Computed values

[r²SCAN] NdAuSn (P6₃mc): first-neighbor distance r(Au–Sn) = 2.83 angstrom, first-neighbor distance r(Nd–Au) = 3.08 angstrom